First-principles data

| formula | space group | system | experiment | theory | bulk modulus [GPa] |
|---|---|---|---|---|---|
| α-O2Pb | - | - | bulk modulus 141 GPa (II) | GGA-PBE | 104 |
| GdPt | I4_1/amd | - | - | r²SCAN | 109 |
| BLiPt6 | R-3 | - | - | r²SCAN | 205 |
| CFe6Zn2 | Fm-3m | - | - | r²SCAN | 164 |
| orthorhombic LaTiO3 | Pnma | - | - | r²SCAN | 173 |
| NiSiV | Pnma | - | - | r²SCAN | 170 |
| KBaGdWO6 | F-43m | - | - | r2SCAN+rVV10 | 148 |
| GdScAl6 | Fm-3m | - | - | r²SCAN | 86 |
| CoKNi2O6 | Cm | - | - | r2SCAN+rVV10 | 79 |
| BBa2O6Ta | P2_1 | - | - | r²SCAN | 99 |
| B4IrW | Pmmn | no spin | - | r²SCAN | 316 |
| BeCV | P4/nmm | - | - | GGA-PBE | 253 |